* gaseous Ga(Me-amd)2, name: bis(N,N'-dimethylacetamidinato)gallium: ωB97M-V//ωB97X-D3(BJ) (remark: not checked against measurements) adiabatic electron affinity (the anion is rearranged) 1.36 eV